## monoclinic NiTi7Si8 (Cm, monoclinic), -4.5% biaxial strain in (001), no Poisson relaxation
GGA-PBE results
mean distance to the nearest neighbour: 2.378 Å
shortest distance from Si to its first shell of neighbours: 2.305 Å
longest distance from Si to its first shell of neighbours: 2.850 Å